crystal & case & theory & remark & result \\
\hline
free-standing Hf0.5Zr0.5O2 slab (parent phase: antipolar orthorhombic Pbca, orientation: (100), cation layers: 6) & layered order with alternate Hf and Zr planes, 10.0 × 5.2 × 5.1 Å reference cell for indices, +3% biaxial lattice strain, no surface passivation & r2SCAN+rVV10 & the same calculation in HSE06 missed its lab check; the k-mesh can miss a band edge & ionization energy (IE) from the bulk VBM to the mean vacuum level of the two faces 7.97 eV \\
substrate-free HfO2 film 6 cation layers thick, cut parallel to the (101) plane of the tetragonal P42/nmc crystal & both faces clean, 1 O vacancy and 2 substitutional Sm (Hf site, mid-film) per 45 Å² cell, (hkl) in the 3.6 × 3.6 × 5.2 Å setting & r2SCAN+rVV10 & not checked against measurements; the doped film is only metastable; the k-mesh can miss a band edge; 4f levels left out & ionization energy of the surface with the higher vacuum level 7.15 eV; depth of the valence band maximum below the lower of the two surface vacuum levels 6.70 eV; electron affinity Eea of the termination with the higher vacuum energy 2.91 eV; electron affinity of the surface with the lower vacuum level 2.46 eV; calculated bandgap (counting any surface states) 4.2 eV \\
freestanding (100)-oriented rutile TiO2 (P42/mnm) film 6 cation layers thick & 2×2 in-plane cell, uptake of 5 H2O per face per 54 Å² & r2SCAN+rVV10 & not checked against measurements; some molecules are loosely bound and turn easily; sensitive to the arrangement of H; the k-mesh can miss a band edge & ionisation energy (mean of both faces) 6.47 eV; χ (mean of both faces) 3.96 eV; calculated bandgap (counting any surface states) 2.5 eV \\
a free-standing (11-20) film of 6 cation layers cut from α (corundum, R-3c) Al2O3 & indexed on a 4.8 × 4.8 × 13.0 Å cell, in-plane lattice relaxed, with areas as cut, bare & r2SCAN+rVV10 & not checked against measurements; the k-mesh can miss a band edge & ionisation energy (mean of both faces) 7.30 eV; χ (mean of both faces) 3.22 eV; calculated bandgap (counting any surface states) 4.1 eV \\
free-standing (-111) slab of monoclinic (P21/c) HfO2 with 6 cation layers & 2×1 cell, bare, doped with 1 Si for Hf per 87 Å² cell, dopants in the outermost cation layer & r2SCAN+rVV10 & not checked against measurements; the k-mesh can miss a band edge & ionization potential (IP) at the face nearest the dopants 7.29 eV; IE (face away from the dopants) 6.84 eV; electron affinity χ on the dopant side 3.09 eV; χ (surface far from the dopants) 2.65 eV; calculated bandgap (counting any surface states) 4.2 eV \\
vacuum-separated HfO2 (100) slab containing 6 cation planes and constructed from the non-centrosymmetric orthorhombic structure (space group Pca2_1) & [001] polar axis, added O coverage of 1 per 25 Å² on each face, bound as peroxide & one-shot HSE06 on r2SCAN+rVV10 orbitals and geometries & not checked against measurements; the k-mesh can miss a band edge & ionisation energy (mean of both faces) 8.33 eV; χ (mean of both faces) 2.34 eV; calculated bandgap (counting any surface states) 6.0 eV \\
substrate-free ZrO2 film 8 cation layers thick, cut parallel to the (001) plane of the tetragonal P42/nmc crystal & planes indexed using lattice constants 3.6, 3.6, 5.2 Å, after adsorption of 2 H2O on each face of the 26 Å² cell & r2SCAN+rVV10 & not checked against measurements; it may have no barrier to the lower form; sensitive to the arrangement of H; only metastable; the k-mesh can miss a band edge & ionisation energy (mean of both faces) 6.53 eV; χ (mean of both faces) 2.21 eV; calculated bandgap (counting any surface states) 4.3 eV \\
a free-standing (001) film of 6 cation layers cut from polar orthorhombic (Pca21) HfO2 & polar axis c, 1×2 cell, with 2 × (OH⁻ added on the positive face and H⁺ added on the negative face), doped with 1 Al for Hf and 1 interstitial H per 52 Å² cell, dopants in the middle layers & r2SCAN+rVV10 & not checked against measurements; sensitive to the arrangement of H; the k-mesh can miss a band edge & IE (positive polar face) 6.96 eV; IP (P⁻ surface) 5.80 eV; depth of the conduction band minimum below the vacuum level of the positive polar face 2.81 eV; P− surface electron affinity 1.64 eV; calculated bandgap (counting any surface states) 4.2 eV \\
a free-standing (100) film of 4 cation layers cut from body-centred tetragonal (P42/mnm) GaN & indexed on a 5.5 × 5.5 × 3.2 Å cell, bare & r2SCAN+rVV10 & the same calculation in HSE06 missed its lab check; the k-mesh can miss a band edge & ionization energy (IE) from the bulk VBM to the mean vacuum level of the two faces 5.92 eV \\
a free-standing (0001) film of 6 cation layers cut from wurtzite (P63mc) ZnO & 2×2 cell, with 2 × (F⁻ added on the positive face and H⁺ added on the negative face) per 36 Å² cell & one-shot HSE06 on r2SCAN+rVV10 orbitals and geometries & not checked against measurements; sensitive to the arrangement of H; the k-mesh can miss a band edge & IE (positive polar face) 7.90 eV; IP (P⁻ surface) 5.81 eV; depth of the conduction band minimum below the vacuum level of the positive polar face 5.21 eV; P− surface electron affinity 3.12 eV; calculated bandgap (counting any surface states) 2.7 eV \\
self-standing CeO2(110) film of 7 cationic layers derived from the bulk Fm-3m fluorite structure & unpassivated & one-shot HSE06 on r2SCAN+rVV10 orbitals and geometries & not checked against measurements; the k-mesh can miss a band edge & ionisation energy (mean of both faces) 5.65 eV \\
free-standing β-Ga2O3 (100) slab (C2/m phase) with 6 cation layers & indices based on a 12.2 × 3.0 × 5.8 Å unit cell, 2×1 supercell, coverage of 2 H2O per 35 Å² on each side & r2SCAN+rVV10 & the same calculation in HSE06 missed its lab check; sensitive to the arrangement of H; the k-mesh can miss a band edge & ionisation energy from the bulk band edge (face with the higher vacuum level) 6.42 eV; bulk-referenced ionization potential on the side with the lower vacuum level 6.02 eV \\